Calculated properties

formula & space group & system & method & atomic volume [A^3/atom] \\
\hline
orthorhombic Zr$_3$N$_2$O$_3$ & Cmc2$_1$ & ε$_{biax}$ = +1.5% in the (001) plane & MACE-MPA-0 (machine-learned potential) & 15 \\